DFT results

[r2SCAN] (100) silicon substrate, originally bare with buckled dimers in a p(2×2) pattern, that has taken up 3.4 × 10¹⁴ HCl/cm², recoil ejection of Cl from the surface, outermost Cl atom with 1 Cl-Si bond to the surface, recoil along the outward surface normal, 1.18 nm² cell, 0 K: r(Cl–Si) of the bond to the substrate prior to the kick = 2.07 Å, net atomic charge from Bader analysis of the Cl atom about to be kicked = -0.75 e